{"formula": "Th6IrZn2", "sg": "I4/m", "xc": "DFT (PBE)", "theoretical band gap E_g [eV]": 0.00}
{"formula": "RbK2Mo3As3", "sg": "P21/m", "xc": "HSE06 hybrid DFT", "theoretical band gap E_g [eV]": 0.27}
{"formula": "HfRb2Br6", "sg": "P6_3mc", "xc": "HSE06 hybrid DFT", "theoretical band gap E_g [eV]": 4.28}
{"formula": "alpha-silver gallate", "sg": "R-3m", "xc": "HSE06 hybrid DFT", "theoretical band gap E_g [eV]": 2.05, "experimental value": "band gap = 2.38 eV (α, delafossite)"}
{"formula": "BiLu2O3F3", "sg": "Imm2", "xc": "HSE06 hybrid DFT", "theoretical band gap E_g [eV]": 4.38}
{"formula": "TcSrN3", "sg": "C2/c", "xc": "HSE06 hybrid DFT", "theoretical band gap E_g [eV]": 2.58}
{"formula": "Zn3LiRbS4", "sg": "R3m", "xc": "HSEsol", "theoretical band gap E_g [eV]": 2.96}
{"formula": "In3Cs2", "sg": "I4/mmm", "xc": "HSE06 hybrid DFT", "theoretical band gap E_g [eV]": 0.18}